First-principles data

HfVF6(100) surface in C2/m, outermost layer half a plane of F, subsurface 2 F and HfV, from the bulk band edges by r2SCAN+U → ionization potential 5.32 eV
Ba3LaInO6(12-32) surface in R-3c, outermost layer half a plane of La2O2, subsurface O, Ba and 2 O, from the bulk band edges by hybrid DFT (HSE06) → ionization potential 4.55 eV
Ba5As3(10-11) surface in P6_3/mcm, outermost layer BaAs, subsurface Ba, from the bulk band edges by hybrid DFT (HSE06) → ionization potential 2.74 eV
BaPr2MnS5(101) surface in I4/mcm, outermost layer half a plane of S, subsurface S and Pr, from the bulk band edges by DFT (r2SCAN) (remark: 4f levels left out) → ionization potential 5.48 eV